Calculated properties

At the r²SCAN+SOC level, OsPdBi intermetallic (space group F-43m) shows an energy of formation of 0.88 eV/atom.